First-principles data

* Si: the Si(001) surface with 1 Ge, 1 P and 3 H added, structure faa519: DFT-r2SCAN energy from the start -2.72 eV